We ran r2SCAN meta-GGA on the (010) surface of BaCuBiTe3 in P21/m (4.4 Å film) and found that its ionisation energy is 4.50 eV.
When an orthorhombic Si2GeSn(010) slab in Fmm2 (H-terminated 4.8 Å slab) is calculated with DFT (PBEsol), the ionisation energy is 4.80 eV.
When a (001) film of MgAs2 (ca. 8 Å thick, outermost arsenic exchanged for phosphorus) is calculated with DFT (PBEsol), the ionisation energy is 4.57 eV.
When a monoclinic K2HgCl4(010) slab in C2/m (film thickness 8.3 Å) is calculated with HSE06 hybrid DFT, the ionisation energy is 7.24 eV.
We ran SCAN+rVV10 on a (001) film of RbTiSe2 (thickness t ≈ 8 Å (ordered-cell indices), S substitution at the outermost Se sites) and found that its ionisation energy is 4.11 eV.
We ran HSE03 on the (100) surface of Cs2MgI4 in I4/mmm (11.6 Å film) and found that its ionisation energy is 5.63 eV.
When the (100) surface of Sn2Te5 in C2/m (17.5 Å film) is calculated with DFT-LDA, the ionisation energy is 4.77 eV.
When an orthorhombic BeCd2SeTe2(100) slab in Imm2 (film thickness 8.4 Å) is calculated with SCAN, the ionisation energy is 5.40 eV.